DFT results

## tetragonal Ca-Hf-Ir compound CaHf2Ir3 (space group P4/mmm, no. 123)
r2SCAN results
spectral extent of optical hyperbolicity: 0.00 eV
mean interband ε″ (800–2500 nm): 34

## tetragonal Y-Cu-In-Ga compound Y2Cu4InGa3 (space group P-4m2, no. 115)
r2SCAN results
spectral extent of optical hyperbolicity: 0.00 eV
mean interband ε″ (800–2500 nm): 29

## tetragonal Ti-Rh-Pd compound Ti2RhPd (space group P4/mmm, no. 123)
r2SCAN results
spectral extent of optical hyperbolicity: 0.00 eV
mean interband ε″ (800–2500 nm): 50

## orthorhombic La-Sc-Zr-Pt compound La2ScZrPt2 (space group Ibam, no. 72)
r2SCAN results
spectral extent of optical hyperbolicity: 0.00 eV
mean interband ε″ (800–2500 nm): 21

## monoclinic Sr-Pd-Ag compound Sr4Pd2Ag3 (space group C2/m, no. 12)
r2SCAN results
spectral extent of optical hyperbolicity: 0.00 eV
mean interband ε″ (800–2500 nm): 32

## tetragonal Sr-Pd-In-Sn compound Sr2Pd4In3Sn (space group P-4m2, no. 115)
r2SCAN results
spectral extent of optical hyperbolicity: 0.00 eV
mean interband ε″ (800–2500 nm): 42

## hexagonal Y3GaN2 (yttrium gallium nitride) (space group P6_3/mmc, no. 194)
r2SCAN results
spectral extent of optical hyperbolicity: 0.60 eV
mean interband ε″ (800–2500 nm): 13

## trigonal Nb2SSe3 (space group P3m1, no. 156)
r2SCAN+rVV10 results
spectral extent of optical hyperbolicity: 0.00 eV
mean interband ε″ (800–2500 nm): 3.7